formula  case  functional  remark  gas-phase electronic part of the Gibbs energy barrier at 25 °C [kJ/mol]  continuum solvation part of the Gibbs energy barrier at 25 °C [kJ/mol]  zero-point part of the Gibbs energy barrier at 25 °C [kJ/mol]  thermal enthalpy part of the Gibbs energy barrier at 25 °C [kJ/mol]  entropic (-TΔS) part of the Gibbs energy barrier at 25 °C [kJ/mol]
the aqueous cleavage of the Si-O bond of Si(OH)-O at a bridgehead of the cage Si(OSiH2O)3SiH (a cluster model of SiO2) by HF2⁻  3 further explicit waters, etchant at 1 mol/L, associative path  ωB97M-V/SMD//B3LYP-D4  this method missed its lab check  -106.3  77.0  11.4  -0.7  59.7
the aqueous cleavage of the Ge-Si bond of GeH2(SiH3)-SiH3 (a cluster model of SiGe) by HF2⁻  3 further explicit waters, etchant at 1 mol/L, direct path with no adduct  ωB97M-V/SMD//B3LYP-D4  this method missed its lab check; ωB97M-V's barriers for Ge and SiGe are far above those from measured etch rates  54.5  60.6  -3.4  3.7  44.2